bare monoclinic HfO2(001), surface O atom (bonded to 2 Hf; level with the adsorbate-free surface's top heavy atom) beside intact adsorbed B2H6, coverage 0.95 per nm²; r²SCAN on r²SCAN+rVV10 geometries (remark: the surface is metastable, as it has a lower form; at best metastable, as a reacted form is lower; a bond of the surface opens); Bader effective charge of oxygen in the ground state: -1.25 e; q_Bader(O) with the core hole (hole charge included): -0.75 e
alpha-Al2O3, (Ca(Al)–Hf(Al)) defect complex, q = -2; DFT (r2SCAN); q_Bader(O) for one atom 1.3 Å from the defect center: -1.53 e; q_Bader(O) for one atom 1.6 Å from the defect center: -1.55 e; q_Bader(O) for one atom 2.2 Å from the defect center: -1.61 e; q_Bader(O) for one atom 2.6 Å from the defect center: -1.62 e; q_Bader(O) for one atom 2.7 Å from the defect center: -1.64 e; q_Bader(Al) for one atom 2.8 Å from the defect center: 2.50 e
α-cristobalite SiO2(101) at a surface chlorine coverage of 4.9 nm⁻², O atom (in O3; bonded to O, and to Cl of the surface) of reacted O3 (turned into ClO3 (with Cl from the slab, on Si)), 0.61 nm⁻² coverage; r²SCAN on r²SCAN+rVV10 geometries (remark: other products may be lower; less sure, as electrons probably drifted into a level that the hole pulls down); q_Bader(O) with the core hole (hole charge included): -0.06 e; Bader electrons gained by the adsorbate upon core-hole creation (overestimates the charge transfer): 0.58
rutile GeO2 (P42/mnm, no. 136), vanadium substituting for Ge, charge +1, atom: O with 1 V at 1.85 Å and 2 Ge at 1.92 to 1.95 Å, 1.9 Å from the defect; DFT (r2SCAN); ground-state partial charge on oxygen from Bader analysis: -1.16 e; defect-induced change in the Bader charge on oxygen: 0.13 e
m-ZrO2, (Ta(Zr)–H(i)) defect complex, q = 0; DFT (r2SCAN); q_Bader(O) for one atom 3.7 Å from the defect center: -1.36 e; ⟨q_Bader⟩ over 2 Zr atoms at 3.8 Å from the defect centre: 2.66 e; q_Bader(O) for one atom 4.4 Å from the defect center: -1.36 e
hydroxylated hexagonal La2O3(0001), with 10.0 OH per nm², surface O atom (bonded to 2 La, and to Hf of the adsorbate; 0.2 Å below the adsorbate-free surface's top heavy atom) beside the adsorbed product of the step O-H* + Hf(NEtMe)4 → O-Hf(NEtMe)3* + HNEtMe, coverage 0.83 per nm²; r²SCAN on r²SCAN+rVV10 geometries (remark: one of several forms of this termination; the surface is metastable, as it has a lower form; the product may have lower forms; a little less sure, as it converged slowly); q_Bader(O) with the core hole (hole charge included): -0.79 e
beta-Ga2O3, Cr(Ga) defect, charge +3, on the Ga site with 4 O at 1.84 to 1.87 Å, atom: O with 1 Cr at 1.64 Å and 1 Ga at 2.25 Å, 1.6 Å from the defect; DFT (r2SCAN); ground-state partial charge on oxygen from Bader analysis: -0.89 e
rutile TiO2, Hg(Ti) defect, q = -2; DFT (r2SCAN); ⟨q_Bader⟩ over 2 O atoms at 2.1 Å from the defect centre: -1.08 e; ⟨q_Bader⟩ over 4 O atoms at 2.3 Å from the defect centre: -1.09 e; ⟨q_Bader⟩ over 2 Ti atoms at 3.0 Å from the defect centre: 2.31 e; q_Bader(O) for one atom 3.4 Å from the defect center: -1.19 e; ⟨q_Bader⟩ over 3 O atoms at 3.5 Å from the defect centre: -1.18 e; ⟨q_Bader⟩ over 4 Ti atoms at 3.6 Å from the defect centre: 2.31 e